Calculated properties

With r2SCAN+rVV10, we obtain for Cu(111) + 27.3 F/nm² (adsorbed on the bare surface) (0.66 nm² cell) (remark: a rebuilt layer, which a real surface needn't reach; this method missed its lab check on level shifts) an electronic work function of 5.67 eV and a Δφ vs. the unmodified surface of 0.73 eV.
Calculations on an adlayer of atomic Ta on Si-terminated TaSi2(10-12) (1.53 nm² cell) with RPBE//rev-vdW-DF2 (remark: not checked against measurements; lies above a mixture of thinner and denser layers in rev-vdW-DF2) yield a ΔEf per adsorbate at 2.0 nm^-2 vs. Ta(s), mean of 0.62 eV.
With r²SCAN, we obtain for ruthenium monosilicide (RuSi) (Pm-3m) (remark: not checked against measurements) a Schottky disorder energy per formula unit, well-separated vacancies of 0.91 eV, an E_f of an antisite pair at infinite separation of 7.55 eV, a Ru Frenkel defect formation energy per pair, non-interacting limit of 8.76 eV and a Si Frenkel defect formation energy per pair, non-interacting limit of 6.74 eV.
Calculations on the reaction CH2N(CH2)NH2* → CH2NCH2* + NH2* on Ir(111) with rev-vdW-DF2 yield a N–N distance at the transition state (breaking bond) of 2.34 Å, an abs(ν_imag) at the TS, rigid slab of 220 1/cm, a net adsorbate charge at the transition state from Bader analysis of -0.18 e and an E_ZPE(TS) − E_ZPE(IS) of -0.22 eV.
With HSE, we obtain for a Si atom (bonded to 3 Si at 2.33 to 2.35 Å; 0.0 Å from the defect's centre; 1.1 Å into the Si from the interface) at a Si dangling bond (backed by three Si, a model of the Pb1 centre) (charge 0; spin moment 1 μB; 1.1 Å into the Si from the interface) in a stack of SiO2 on Si(001) under 1.5% biaxial tension (remark: one small model of the interface) a ground-state intrinsic atomic orbital charge q_IAO of Si of -0.12 e.
Calculations on oxygen-deficient antipolar Pbca Hf0.5Zr0.5O2 with cation fractions of 6.25% La and 6.25% Sc compensated by vacancies at 3.12% of the oxygen positions (stress-free, one quasi-random Hf14Zr14La2Sc2O62 cell) with DFT-LDA (remark: not checked against measurements) yield a smallest of the three pseudocubic lattice parameters of 4.985 Å, an intermediate pseudocubic lattice parameter of 5.065 Å and a pseudocubic long-axis length of 5.208 Å.
With B2GP-PLYP-D3(BJ)//ωB97X-D3(BJ), we obtain for ReOBr → ReBr + O (gas phase) (remark: not checked against measurements; includes a large, rough spin-orbit shift; a ground state's spin is unsure) a bond dissociation energy (BDE) at 0 K of 7.06 eV.
With HSE, we obtain for Au on Si's site next to interstitial H in diamond cubic Si (Fd-3m) (charge -1, spin 1/2, about C1 symmetry, nucleus: Si with 4 Si at 2.36 to 2.37 Å, 5.95 Å from the atom with the most spin) (remark: the isotropic part lacks core polarization) an eigenvalue of A(²⁹Si) closest to zero of -13.0 MHz, a middle principal silicon-29 HFC value by magnitude of -14.4 MHz and a largest-magnitude principal value of the ²⁹Si hyperfine tensor of -25.9 MHz.
With PBE0-D3(BJ) on r2SCAN+rVV10 geometries, we obtain for the reaction Al-O + H2O → Al-OH + H-O of one molecule with one Al-O bond in a-MgAl2O4 (at one 1.75 Å bond picked for a low product, with the attacked Al bonded to 4 O, and the leaving O to 2 Al and 1 Mg at angles of 96° and 132° to the bond) (remark: a learned potential made the glass) a computed zone-center band gap of the bare supercell before adding the molecule of 6.06 eV.
Calculations on a Zn atom (bonded to 4 O at 1.95 to 2.01 Å) in amorphous In-Zn mixed oxide with a molar In-to-Zn ratio of 1:1 (defect-free, quenched sample 4) with LAK on r2SCAN geometries (remark: such values missed their lab check; a learned potential made the glass) yield an electric quadrupole interaction constant C_Q(⁶⁷Zn) of 25.6 MHz.
With PBEsol on rescaled r2SCAN geometries (VASP), we obtain for interstitial Li atom at an intrinsic stacking fault (ISF) on (111) in silicon carbide (SiC) (F-43m) (charge +1, relative to its lowest site in the bulk on the polar fault's lower-energy side) (remark: not checked against measurements; uncertain by about 0.01 eV from the potential step across the fault) a relative energy of the site coordinated by 3 C, 1.4 Å from the fault centre towards the cation-terminated face of 0.232 eV and a relative energy of the site coordinated by 4 C, 4.1 Å from the fault centre towards the cation-terminated face of 0.005 eV.
With CCSD(T)//ωB97X-D3(BJ), we obtain for gaseous RhClBr2 (name: dibromochlororhodium) (remark: not checked against measurements; a ground state's spin is unsure; the ion may have a lower form) an AIE of 9.56 eV.